DFT results

Formula, Symmetry, Method, Average net Bader charge per Nb atom [e], Average net Bader charge per Rh atom [e], Average net Bader charge per Sn atom [e]
NbRh3Sn2, "Imma, No. 74", r2SCAN, 1.04, -0.76, 0.62